Calculations on Sb in place of one Ru atom 0.7 Å below the Ru(10-10) surface (Sb relaxes off the site) with RPBE on rescaled rev-vdW-DF2 geometries (remark: the same calculation in rev-vdW-DF2 missed its lab check on pure metals) yield a substitution energy (Sb taken from gaseous SbH3 minus 3/2 H2, Ru returned to solid Ru) of -2.45 eV and a segregation energy (from the like site 4.6 Å deep, negative if this site is favored) of -2.42 eV. Calculations on W in place of one Cu atom in the top plane of the Cu(100) surface with RPBE on rescaled rev-vdW-DF2 geometries (remark: the same calculation in rev-vdW-DF2 missed its lab check on pure metals) yield a substitution energy (W taken from solid W, Cu returned to solid Cu) of 3.29 eV and a segregation energy (from the like site 5.4 Å deep, negative if this site is favored) of 1.26 eV. Calculations on S_Rh in Rh(100) (site depth 1.8 Å) (off-site relaxation of S) with RPBE on rescaled rev-vdW-DF2 geometries (remark: the same calculation in rev-vdW-DF2 missed its lab check on pure metals; metastable, as the impurity lies over 1 eV lower away from the site) yield a substitution energy (S taken from gaseous H2S minus H2, Rh returned to solid Rh) of 0.49 eV and a segregation energy (from the like site 3.7 Å deep, negative if this site is favored) of -1.11 eV. With r2SCAN+rVV10 on rescaled rev-vdW-DF2 geometries, we obtain for the Ir_Si defect 2.5 Å beneath the Ni/Si-terminated (111) surface of NiSi (lattice parameters b < a < c, Ir moves off the lattice site on relaxation) (remark: the same calculation in rev-vdW-DF2 missed its lab check on pure metals; a whole plane shifted sideways, so it may depend on the slab's size) a substitution energy (Ir taken from solid Ir, Si returned to solid Si) of 1.43 eV and a segregation energy (from the like site 4.9 Å deep, negative if this site is favored) of -0.74 eV. Calculations on Ni_Mo in MoSi2(112) (tetragonal, Si-terminated, site depth 3.1 Å) with RPBE on rescaled rev-vdW-DF2 geometries (remark: the same calculation in rev-vdW-DF2 missed its lab check on pure metals) yield a substitution energy (Ni taken from ferromagnetic solid Ni, Mo returned to solid Mo) of 1.27 eV and a segregation energy (from the like site 5.0 Å deep, negative if this site is favored) of -0.53 eV. With r2SCAN+rVV10 on rescaled rev-vdW-DF2 geometries, we obtain for F_Mo in Mo(100) (site depth 3.0 Å) (off-site relaxation of F) (remark: the same calculation in rev-vdW-DF2 missed its lab check on pure metals) a substitution energy (F taken from gaseous HF minus ½ H2, Mo returned to solid Mo) of 3.45 eV and a segregation energy (from the like site 4.6 Å deep, negative if this site is favored) of -0.69 eV. Calculations on the Al/Ru-terminated RuAl(110) slab with F substituted for one of its top-layer Ru atoms (off-site relaxation of F) with r2SCAN+rVV10 on rescaled rev-vdW-DF2 geometries (remark: the same calculation in rev-vdW-DF2 missed its lab check on pure metals; the slab may have a lower magnetic state) yield a substitution energy (F taken from gaseous HF minus ½ H2, Ru returned to solid Ru) of -0.89 eV and a segregation energy (from the like site 4.2 Å deep, negative if this site is favored) of -3.46 eV. With BEEF-vdW on rescaled rev-vdW-DF2 geometries, we obtain for O in place of one Si atom in the top plane of the Si/Ti-terminated C54-TiSi2(131) surface (axis convention a < b < c, O relaxes away from the substitutional site) (remark: the same calculation in rev-vdW-DF2 missed its lab check on pure metals) a substitution energy (O taken from gaseous H2O minus H2, Si returned to solid Si) of -1.32 eV and a segregation energy (from the like site 4.6 Å deep, negative if this site is favored) of -3.30 eV. Calculations on substitutional Sn at the Nb site 1.2 Å below the Si-terminated NbSi2(10-12) surface (off-site relaxation of Sn) with RPBE on rescaled rev-vdW-DF2 geometries (remark: the same calculation in rev-vdW-DF2 missed its lab check on pure metals) yield a substitution energy (Sn taken from solid α-Sn, Nb returned to solid Nb) of 1.78 eV and a segregation energy (from the like site 4.1 Å deep, negative if this site is favored) of -2.82 eV. Calculations on one Sb atom in Ir(111) (substitutional site, top surface layer) (off-site relaxation of Sb) with BEEF-vdW on rescaled rev-vdW-DF2 geometries (remark: the same calculation in rev-vdW-DF2 missed its lab check on pure metals) yield a substitution energy (Sb taken from gaseous SbH3 minus 3/2 H2, Ir returned to solid Ir) of -2.38 eV and a segregation energy (from the like site 4.4 Å deep, negative if this site is favored) of -2.22 eV. Calculations on the Ru_Si defect 3.8 Å beneath the Co/Si-terminated (110) surface of CoSi2 with rev-vdW-DF2 (remark: this method missed its lab check on pure metals) yield a substitution energy (Ru taken from solid Ru, Si returned to solid Si) of 0.85 eV. With BEEF-vdW on rescaled rev-vdW-DF2 geometries, we obtain for substitutional In on the Ni site 3.8 Å below the Ni-terminated δ-Ni2Si(100) surface (lattice parameters b < a < c, In moves off the lattice site on relaxation) (remark: the same calculation in rev-vdW-DF2 missed its lab check on pure metals; the clean slab may be magnetic; a host atom moved far off its site) a substitution energy (In taken from gaseous InH3 minus 3/2 H2, Ni returned to ferromagnetic solid Ni) of 0.67 eV. With rev-vdW-DF2, we obtain for P in place of one Ti atom 0.8 Å below the Si/Ti-terminated TiSi(210) surface (axes b < c < a, P relaxes off the site) (remark: this method missed its lab check on pure metals) a substitution energy (P taken from gaseous PH3 minus 3/2 H2, Ti returned to solid Ti) of 2.12 eV and a segregation energy (from the like site 5.1 Å deep, negative if this site is favored) of -1.05 eV. Calculations on the Ru_Ni defect 4.2 Å beneath the Al/Ni-terminated (110) surface of NiAl with rev-vdW-DF2 (remark: this method missed its lab check on pure metals) yield a substitution energy (Ru taken from solid Ru, Ni returned to ferromagnetic solid Ni) of 0.02 eV. Calculations on H in place of one Al atom in the top plane of the Al-terminated Al3Ta(110) surface (H sits at the side of the vacancy, whose formation is included) with r2SCAN+rVV10 on rescaled rev-vdW-DF2 geometries (remark: the same calculation in rev-vdW-DF2 missed its lab check on pure metals) yield a substitution energy (H taken from gaseous ½ H2, Al returned to solid Al) of 1.07 eV and a segregation energy (from the like site 5.3 Å deep, negative if this site is favored) of -1.50 eV. With rev-vdW-DF2, we obtain for the Ga_Si defect 3.0 Å beneath the Co/Si-terminated (100) surface of CoSi (remark: this method missed its lab check on pure metals; the clean slab may be magnetic) a substitution energy (Ga taken from gaseous GaH3 minus 3/2 H2, Si returned to solid Si) of -0.74 eV.